First-principles data

Compound; Case; Theory; Remark; Bond dissociation energy at 0 K [eV]
gas-phase dissociation GaMe2(iPr) → GaMe2 + iPr; -; r2SCAN-D4//ωB97X-D3(BJ); not checked against measurements; 2.53
the gas-phase dissociation Si2H3 → SiHSiH + H; parent molecule: disilenyl radical; CCSD(T)//ωB97X-D3(BJ); not checked against measurements; 2.11
removal of one chlorine atom from an isolated ZnCl(OAc) molecule to leave Zn(OAc); -; PBE0-D3(BJ)//ωB97X-D3(BJ); not checked against measurements; 4.38
dissociation of gaseous Co(SiCl3)(CO)2 into Co(SiCl3)(CO) and CO; -; B2GP-PLYP-D3(BJ)//ωB97X-D3(BJ); "not checked against measurements; a ground state's spin is unsure"; 0.94
removal of one sulfur atom from an isolated S3 molecule to leave S2; parent molecule: trisulfur; ωB97M-V//ωB97X-D3(BJ); not checked against measurements; 2.52
removal of one fluorine atom from an isolated SrF2 molecule to leave SrF; -; ωB97M-V//ωB97X-D3(BJ); not checked against measurements; 5.94
the gas-phase dissociation MoOClI → MoClI + O; -; B2GP-PLYP-D3(BJ)//ωB97X-D3(BJ); not checked against measurements; 6.88
Ga + Cl dissociation channel of the isolated GaCl molecule; -; B2GP-PLYP-D3(BJ)//ωB97X-D3(BJ); not checked against measurements; 4.74
removal of one bromine atom from an isolated HOBr molecule to leave OH; -; B2GP-PLYP-D3(BJ)//ωB97X-D3(BJ); not checked against measurements; 1.97
removal of one hydrogen atom from an isolated InH(OH)2 molecule to leave In(OH)2; -; ωB97M-V//ωB97X-D3(BJ); not checked against measurements; 2.93
removal of one hydrogen atom from an isolated AlH(OH) molecule to leave Al(OH); -; B2GP-PLYP-D3(BJ)//ωB97X-D3(BJ); not checked against measurements; 1.45
Ca + O dissociation channel of the isolated CaO molecule; -; PBE0-D3(BJ)//ωB97X-D3(BJ); not checked against measurements; 4.07
removal of one hydrogen atom from an isolated BH2F molecule to leave BHF; -; r2SCAN-D4//ωB97X-D3(BJ); not checked against measurements; 4.23
the gas-phase dissociation Se(OH)(OMe) → Se(OMe) + OH; -; r2SCAN-D4//ωB97X-D3(BJ); not checked against measurements; 2.78
the gas-phase dissociation CF3CH2CHF2 → CHF2CHCF3 + H; parent molecule: 1,1,1,3,3-pentafluoropropane; CCSD(T)//ωB97X-D3(BJ); not checked against measurements; 4.47
removal of one fluorine atom from an isolated NbF4 molecule to leave NbF3; -; ωB97M-V//ωB97X-D3(BJ); "not checked against measurements; a ground state's spin is unsure"; 5.69
gas-phase dissociation NHSiMe3 → (CH3)3SiN + H; parent molecule: trimethylsilylaminyl radical; r2SCAN-D4//ωB97X-D3(BJ); not checked against measurements; 4.06
removal of one chlorine atom from an isolated SnClBr2 molecule to leave SnBr2; -; CCSD(T)//ωB97X-D3(BJ); not checked against measurements; 1.87
the gas-phase dissociation SiMe2I2 → SiMe2I + I; -; PBE0-D3(BJ)//ωB97X-D3(BJ); not checked against measurements; 3.26
dissociation of gaseous BH2(SiH3) into BH2 and SiH3; -; PBE0-D3(BJ)//ωB97X-D3(BJ); not checked against measurements; 3.56
removal of one oxygen atom from an isolated RhOI molecule to leave RhI; -; CCSD(T)//ωB97X-D3(BJ); "not checked against measurements; some of this molecule's thresholds have a large triples correction"; 3.86
removal of one iodine atom from an isolated FeI2 molecule to leave FeI; -; r2SCAN-D4//ωB97X-D3(BJ); "not checked against measurements; a ground state's spin is unsure"; 3.44
the gas-phase dissociation GeH3F → GeH3 + F; -; B2GP-PLYP-D3(BJ)//ωB97X-D3(BJ); not checked against measurements; 5.36
the gas-phase dissociation AlCl(NH2)2 → AlCl(NH2) + NH2; -; B2GP-PLYP-D3(BJ)//ωB97X-D3(BJ); not checked against measurements; 4.54